Calculated properties

1. CsCl-type LaHg [Pm-3m], +3% biaxial strain in the (001) plane: DFT-PBEsol (remark: doubtful) energy relative to the unstrained cell 4.892 meV/atom
2. ScMgS2I [I-4m2, tetragonal], +1.5% biaxial strain parallel to (001), zero out-of-plane strain: BLYP energy relative to the unstrained cell 3.285 meV/atom, mean in-plane stress, positive in tension 1.280 GPa
3. Mg4Zn3O7 [R3m], +0.5% biaxial strain in the (0001) plane: DFT-PBEsol energy relative to the unstrained cell 0.449 meV/atom, mean in-plane stress, positive in tension 1.779 GPa
4. InGa2AlO6 [R3], -1.2% biaxial strain in the (0001) plane: DFT-PBEsol energy relative to the unstrained cell 4.319 meV/atom, mean in-plane stress, positive in tension -5.425 GPa
5. T′-Pr2CuO4 [I4/mmm], +2.4% biaxial strain in the (001) plane: PET-OMat-S (machine-learned potential) energy relative to the unstrained cell 15.78 meV/atom, mean in-plane stress, positive in tension 7.145 GPa
6. ordered GaP0.4As0.6 [I-4m2, tetragonal], -0.5% uniaxial strain parallel to [100]: GFN1-xTB (tight binding) energy relative to the unstrained cell 0.158 meV/atom, uniaxial stress, positive in tension -0.445 GPa
7. Si5CGe4 [Imm2, orthorhombic], +0.5% (001) biaxial strain: r2SCAN+rVV10 energy relative to the unstrained cell 0.536 meV/atom, mean in-plane stress, positive in tension 0.920 GPa
8. ilmenite FeTiO3, -2.4% (0001) biaxial strain: MACE-MPA-0 (machine-learned potential) energy relative to the unstrained cell 11.52 meV/atom, mean in-plane stress, positive in tension -6.916 GPa
9. Si2GeN4 [P21/m, monoclinic], +1.2% (100) biaxial strain: PET-OMat-S (machine-learned potential) energy relative to the unstrained cell 4.322 meV/atom, mean in-plane stress, positive in tension 4.982 GPa
10. Ge5Si3 [Cm], -1% uniaxial strain along [010]: AM05 energy relative to the unstrained cell 1.030 meV/atom, uniaxial stress, positive in tension -1.480 GPa
11. ordered Hf0.875Zr0.125N [P-6m2, hexagonal], -1% (10-10) biaxial strain: MACE-MPA-0 (machine-learned potential) energy relative to the unstrained cell 4.144 meV/atom, mean in-plane stress, positive in tension -5.765 GPa
12. AlAgSSe [R3m, rhombohedral], +1.5% (0001) biaxial strain: PET-OMAD-S+D3(BJ) (machine-learned potential) energy relative to the unstrained cell 2.493 meV/atom, mean in-plane stress, positive in tension 1.383 GPa
13. Ir3Co [Cmmm], +2.25% biaxial strain in the (001) plane, other dimensions held: PET-OMat-S (machine-learned potential) energy relative to the unstrained cell 25.01 meV/atom, mean in-plane stress, positive in tension 12.61 GPa
14. Sb2SeTe2 [R3m, rhombohedral], +1% uniaxial strain parallel to [1-100]: PBE+D3(BJ) energy relative to the unstrained cell 0.497 meV/atom, uniaxial stress, positive in tension 0.542 GPa
15. Cu2AuAsSe3S [Cm, monoclinic], -3% uniaxial strain parallel to [001]: PET-OMAD-S (machine-learned potential) energy relative to the unstrained cell 1.647 meV/atom, uniaxial stress, positive in tension -0.801 GPa
16. Al2NaKTe4 [I422, tetragonal], +3% uniaxial strain parallel to [001]: vdW-DF-cx energy relative to the unstrained cell 5.946 meV/atom, uniaxial stress, positive in tension 2.064 GPa